Computed values

formula, space group, system, theory, remark, Fermi contact hyperfine parameter a of ¹¹⁵In [MHz], b(¹¹⁵In) (A∥ = a + 2b) [MHz]
bixbyite In2O3, Ia-3, "Al on In's site next to Zn on In's site, charge 0, spin 1/2, on the In site with 6 O at a mean 2.18 Å and the In site with 6 O at a mean 2.19 Å, about C1 symmetry, nucleus: In with 6 O at 2.13 to 2.27 Å, 4.89 Å from the atom with the most spin", r²SCAN on HSE06 geometries, "a lower, rearranged state exists; the isotropic part lacks core polarization", -32.7, 1.23